DFT results

compound	space group	case	method	E_vac − E_CBM [eV]
Sr4Bi2O	I4mm	(100) surface, 5.0 Å film	PBEsol	1.95